First-principles data

Within r2SCAN, the (1 1 4) facet of Zn8RhSi7Sb16 [I-4, No. 82] is found to have a specific surface energy of 0.62 J m-2.
The (01-11) facet of Al2NbTi3C2 [P3m1, No. 156] was studied in r2SCAN, where its specific surface energy equals 2.30 J m-2.
The (111) surface of MnFe6Co5 [Cmmm] was studied in r2SCAN, where its specific surface energy equals 2.75 J m-2.
The (1 0 1) facet of PdTb2BaO5 [P4/mbm, No. 127] was studied in r2SCAN, where its specific surface energy equals 1.36 J m-2.
Within r2SCAN, the (0 4 1) facet of SnSc5 [Cmcm, No. 63] is found to have a specific surface energy of 1.18 J m-2.
The (1 0 0) facet of GaGd3N [Pm-3m, No. 221] was studied in r2SCAN, where its specific surface energy equals 1.07 J m-2.
Within PBEsol, the (0 0 1) facet of orthorhombic NbCaO3 is found to have a specific surface energy of 1.34 J m-2.
Within r²SCAN+rVV10, the (0 1 0) facet of As4S5 [P2_1/m, No. 11] is found to have a specific surface energy of 0.21 J m-2.
The (100) surface of Zr6RuO [Pmc21] was studied in r2SCAN, where its specific surface energy equals 1.68 J m-2.
The (013) surface of TaFeAs [Pnma] was studied in r2SCAN, where its specific surface energy equals 1.48 J m-2.
Within r²SCAN+rVV10, the (1 0 0) facet of TiZr3Ca4O12 [I4mm, No. 107] is found to have a specific surface energy of 1.30 J m-2.
Within r²SCAN+rVV10, the (101) surface of FeB4 [Pnnm] is found to have a specific surface energy of 2.12 J m-2.
The (1 0 0) facet of SnHg7Tl24Br40 [I-4m2, No. 119] was studied in r2SCAN (remark: perhaps lowered by a distortion), where its specific surface energy equals 0.13 J m-2.
The (100) surface of Sc2O2(SeO3) [P21/c] was studied in r2SCAN, where its specific surface energy equals 0.58 J m-2.
The (0 1 3) facet of VAgK2S4 [Fddd, No. 70] was studied in r2SCAN, where its specific surface energy equals 0.22 J m-2.
The (11-20) facet of IrMn3Hf2 [R-3m, No. 166] was studied in r2SCAN, where its specific surface energy equals 2.21 J m-2.